BTe (Fmm2)
functional: HSE06+D3
computed band-gap energy: 2.00 eV

Ag3Sb (Pmmn), +2.25% biaxial strain in the (010) plane, other dimensions held
functional: DFT (r2SCAN)
mean nearest-neighbour distance: 2.979 Å
d_min(Ag–first shell): 2.967 Å
longest Ag bond length in the first coordination shell: 3.212 Å